Computed values

- bare wurtzite ZnO(10-10) surface, surface Zn atom (bonded to 3 O, and to N of the adsorbate; 0.1 Å above the adsorbate-free surface's top heavy atom; one of 2 alike) beside the adsorbed product of the step N2H4 → NHNH2* + H* (N2H4 dissociates at a bond to H), coverage 0.75 per nm²: r²SCAN ΔSCF on r²SCAN+rVV10 geometries (remark: the product may have lower forms) Zn 2p3/2 CLS relative to the substrate component 0.03 eV, Zn 2p3/2 XPS shift due to initial-state effects, measured from the substrate's own peak -0.09 eV, screening component of the substrate-referenced zinc 2p3/2 binding-energy shift 0.12 eV
- gaseous BMe2(OEt), name: ethoxydimethylborane: binary-encounter-Bethe (BEB) theory on Hartree-Fock orbitals with an ωB97M-V threshold (remark: this method missed its lab check) maximum total electron-impact ionization cross section 14.3 Å²
- w-aluminum nitride, Zr replacing Al complexed with Zr replacing Al, charge -1, spin 1/2, about Cs symmetry, nucleus: Al with 4 N at 1.88 to 1.90 Å, 5.4 Å from the atom with the most spin, mean of 2 alike: HSE06 (remark: the isotropic part lacks core polarization) ²⁷Al isotropic hyperfine coupling constant 6.31 MHz, ²⁷Al dipolar hyperfine coupling b (A$_∥$ = a$_{iso}$ + 2b) 0.43 MHz
- bare Ge(100), with buckled dimers (p(2×2)), reaction SiH2Cl2 → SiH2Cl* + Cl* (dissociative adsorption), 1.28 nm² cell: transition-state theory on r²SCAN+rVV10 (remark: this method missed its lab check on barriers; a barrierless path may exist) log rate (base 10, s⁻¹ per free site) with the gas at 1 Torr as the initial state, at 100 °C 2.7, log rate (base 10, s⁻¹ per free site) with the gas at 1 Torr as the initial state, at 200 °C 2.3, log rate (base 10, s⁻¹ per free site) with the gas at 1 Torr as the initial state, at 300 °C 2.0, log rate (base 10, s⁻¹ per free site) with the gas at 1 Torr as the initial state, at 400 °C 1.9, lg(k/s⁻¹), adsorbed state → TS, at 100 °C 8.3, lg(k/s⁻¹), adsorbed state → TS, at 200 °C 9.0
- WF$_6$ adsorbed on the bare W$_2$N(001) surface (tetragonal, β-Mo$_2$N structure), coverage 0.68 per nm², intact: vdW-DF2 (remark: the same calculation in r2SCAN+rVV10 missed its lab check; the clean slab has a lower form in this method; partly dissociated, with a bond stretched by over 18%; the surface is metastable, as it has a lower form) binding energy to the surface (negative if bound) -2.99 eV
- cation–anion codoped Pca2₁ ZrO$_2$ (V on 3.12% of cation sites, N on 1.56% of anion sites), stress-free, one quasi-random Zr31VO63N cell: r²SCAN+rVV10 cell volume normalised by the number of cation sites 33.86 Å³, mean polar displacement of the anions from their fluorite sites 0.276 angstrom
- a free-standing (001) film of 6 cation layers cut from tetragonal (P42/nmc) HfO2, indexed on a 3.6 × 3.6 × 5.2 Å cell, with 1 × (3 O replaced by 2 N) on each face per 25 Å² cell: PBEsol on r²SCAN+rVV10 geometries (remark: not checked against measurements; the film left that phase as it relaxed, and what it became depends on the search; the bare film is only metastable) oxygen-to-nitrogen exchange reaction energy of the bare film with NH$_3$, evolving H$_2$O, per 3 O replaced by 2 N (negative when favoured) 4.618 eV
- gas-phase dissociation MgCp(SiMe3) → MgCp + SiMe3: B2GP-PLYP-D3(BJ)//ωB97X-D3(BJ) (remark: not checked against measurements) bond dissociation energy D_0 2.44 eV
- zincblende cadmium sulfide [F-43m], interstitial Fe atom: HSE06 (remark: a lower state may be missing; this method missed its lab check on levels) photoluminescence linewidth at 300 K for recombination of a valence-band hole with the defect in charge state +1 0.55 eV
- α-quartz SiO2 [P3221], Ag on Si's site, charge +1, spin 1, about C1 symmetry, nucleus: O with 1 Si at 1.63 Å and 1 Ag at 1.89 Å, 2.88 Å from the atom with the most spin: HSE06 (remark: a lower, rearranged state exists; may be spin-contaminated) smallest-magnitude principal value of the ¹⁷O hyperfine tensor -16.4 MHz, ¹⁷O HFC principal value A$_{ii}$ (second largest in magnitude) -22.5 MHz, oxygen-17 hyperfine interaction tensor eigenvalue farthest from zero 51.6 MHz, core spin-polarisation contribution to A$_{iso}$(¹⁷O) -17.5 MHz
- ZnInGaO4 [R3m], N on O's site, ordered model, (3 Ga + 1 Zn)-coordinated O site, neutral, 1 unpaired electron, 1e20 defects/cm³, 300 K, relaxation-time approximation: PBEsol (partly with r²SCAN force constants) + T-matrix and Boltzmann transport (remark: the same calculation in r2SCAN missed its lab check; leaves out scattering by the defect's spin or reorientation; the real, disordered material conducts heat much less well) MFP below which phonons contribute 50% of the lattice thermal conductivity 160 nm
- α-gallium oxide [R-3c], interstitial Si atom, charge +4, no free-carrier scattering, 1e20 defects/cm³: HSE06 (partly with r²SCAN force constants) + T-matrix and Boltzmann transport (remark: the same calculation in r2SCAN missed its lab check on dopants that give free carriers; the defect's scattering is probably a little low) lattice thermal conductivity perpendicular to the c axis at 300 K 10.2 W/(m K), phonon thermal conductivity parallel to the c-axis at T = 300 K 11.6 W/(m K)
- HfS$_2$ (P-3m1) with 11.1% of the Hf sites occupied by Nb (1.7×10²¹ cm⁻³), bulk layered crystal, periodic array of neutral dopants, at the undoped r2SCAN+rVV10 lattice, no spin-orbit coupling: LAK on r²SCAN+rVV10 geometries (remark: not checked against measurements; its carriers are neither clearly free nor bound) calculated second-lowest majority-spin impurity band in the forbidden gap, mean energy relative to the valence band edge 1.47 eV, calculated bottom of the second-lowest majority-spin impurity band in the gap above the valence band edge 1.25 eV, calculated top of the second-lowest majority-spin impurity band in the gap above the valence band edge 1.54 eV, filling of the second-lowest majority-spin impurity band in the gap 0.0 %, Nb projection of the second majority-spin impurity band up from the bottom of the gap 60 %, 2nd-lowest majority-spin in-gap IB weight on Nb's neighbors 13 %
- bare cubic TaN(100), distorted, Si atom (bonded to 3 H and Si) of intact adsorbed Si2H6, coverage 0.65 per nm²: RPBE ΔSCF on r²SCAN+rVV10 geometries (remark: not checked against measurements; the thin slab distorts; the surface is metastable, as it has a lower form; the slab is probably too thin, so it may be 0.4 eV off; at best metastable, as a reacted form is lower) Si 2p3/2 binding energy shift with respect to Si bound to 3 H and another Si in gaseous Si$_2$H$_6$ (adsorbate-free surface's work function added) -2.73 eV
- (111) surface of TiN with a full NH overlayer where the next nitrogen layer would lie, F atom (in F4S, which has no bond to the surface; bonded to S; one of 2 alike) of reacted SF6 (split into F4S (with no bond to the surface) and 2 × F (on Ti)), coverage 1.08 per nm²: r²SCAN on r²SCAN+rVV10 geometries (remark: an idealized termination; other products may be lower) ground-state Bader charge of F -0.67 e, peak-to-peak variation of the initial-state fluorine 1s shift among like atoms 0.15 eV
- GaInAs$_2$, arsenic recoil atom, CuAu-ordered zinc blende structure, bonded to 2 Ga and 2 In, 144-atom cell at 0 K, kicked about 3° off [111], 70° from pointing at a bonded neighbour, on a line that passes 2.2 Å from the As atom 3.3 Å ahead, one trajectory after a recoil of 9.95 eV: HSE06 on r²SCAN geometries (remark: not checked against measurements) stored energy of the relaxed damage 5.63 eV